First-principles data

La3AgN3 (P4/mmm) | vdW-DF | mean density of states in a window of roughly ±0.2 eV centred on EF: 0.422 states/eV per atom
CdTa3B8 (P6/mmm) | DFT (r2SCAN) | ⟨dNN⟩: 2.037 Å | lattice parameter a: 3.069 Å